First-principles data

[r2SCAN with spin–orbit coupling] HoKS2 (space group R-3m, no. 166), valence-band holes: Seebeck coefficient (1e+18 cm⁻³ doping, 600 K) = 630 uV/K, Seebeck coefficient (1e+19 cm⁻³ doping, 600 K) = 433 uV/K, Seebeck coefficient (1e+20 cm⁻³ doping, 600 K) = 248 uV/K, Seebeck coefficient (1e+21 cm⁻³ doping, 600 K) = 101 uV/K
[r²SCAN] Sc4Ir7Ge6 (space group Im-3m): mean linear thermal expansivity at 1000 K = 9.0 ppm/°C, mean linear thermal expansivity at 1300 K = 9.0 ppm/°C
[r2SCAN+U] HfMnO3 (space group R-3, no. 148), 600 K: κph = 3.2 W/m·K, isotope-pure lattice thermal conductivity (LTC) = 3.2 W/m·K, lattice contribution to the thermal conductivity with 100 nm grains = 2.4 W/m·K, lattice thermal diffusivity = 0.99 mm²/s, ρc_v = 3.19 MJ/(m³ K), Cv-weighted anharmonic phonon linewidth as % of frequency = 5.6
[r2SCAN+U] CoKO2 (space group P4/nmm, no. 129): average on-site force constant of K = 52 N/m, average on-site force constant of Co = 325 N/m, average on-site force constant of O = 175 N/m
[HSE06] NaSe2Tb (space group R-3m, no. 166), valence-band holes: Seebeck coefficient (1e+18 cm⁻³ doping, 900 K) = 730 uV/K, Seebeck coefficient (1e+19 cm⁻³ doping, 900 K) = 532 uV/K, Seebeck coefficient (1e+20 cm⁻³ doping, 900 K) = 337 uV/K, Seebeck coefficient (1e+21 cm⁻³ doping, 900 K) = 156 uV/K
[r²SCAN] CaIrO6Sn (space group P-31c, no. 163): rms displacement of Ca along c at 298 K = 0.078 Å, rms displacement of Ca perpendicular to c at 298 K = 0.088 Å, rms displacement of Sn along c at 298 K = 0.089 Å, rms displacement of Sn perpendicular to c at 298 K = 0.063 Å, rms displacement of Ir along c at 298 K = 0.076 Å, rms displacement of Ir perpendicular to c at 298 K = 0.058 Å
[r2SCAN+U] FeO8PtSr4 (space group Cmmm, no. 65): Pt a-axis RMS displacement at 298 K = 0.050 Å, u_rms(Pt) along b at 298 K = 0.056 Å, rms displacement of Pt along c at 298 K = 0.050 Å, O a-axis RMS displacement at 298 K = 0.098 Å, u_rms(O) along b at 298 K = 0.101 Å, rms displacement of O along c at 298 K = 0.098 Å
[r²SCAN] BiGdO6Sr2 (space group P21/c, no. 14): one-dimensional rms displacement of Sr atoms at 298 K = 0.089 Å, one-dimensional rms displacement of Gd atoms at 298 K = 0.066 Å, one-dimensional rms displacement of Bi atoms at 298 K = 0.057 Å, one-dimensional rms displacement of O atoms at 298 K = 0.096 Å
[r²SCAN] FeB (space group Cmcm): αV/3 at 300 K = 7.3 ppm/°C, mean αL (300–1000 K) = 9.0 ppm/°C, mean linear CTE at 300 K (full QHA) = 7.5 ppm/°C, Gruneisen constant at 300 K = 1.44, thermal pressure slope αV·KT at 300 K = 5.4 MPa/K, zero-point lattice expansion ΔV/V = 0.84 % of volume [measured: FeB (Pnma): linear thermal expansion coefficient = 9.5 10⁻⁶/K (approximate, up to about 100 C)]
[r²SCAN] Mg2N2Zr (space group P-3m1, no. 164): total e–ph coupling constant = 0.34, percentage of the electron-phonon coupling constant λ from the three lowest branches = 17 %, superconducting critical temperature Tc = 0.13 K, superconducting critical temperature Tc (anisotropic calculation) = 0.32 K, McMillan Tc = 0.15 K, Allen-Dynes superconducting critical temperature = 0.15 K
[r2SCAN with spin–orbit coupling] defect chalcopyrite In2Te4Zn, conduction electrons: largest ratio of power factor to scattering time at 300 K = 10 ×10¹⁰ W/(m K² s), largest ratio of power factor to scattering time at 600 K = 35 ×10¹⁰ W/(m K² s), largest ratio of power factor to scattering time at 900 K = 63 ×10¹⁰ W/(m K² s)
[PBEsol] YMn6Ge6 (space group P6/mmm): electrical resistivity at 300 K = 71.0 uOhm cm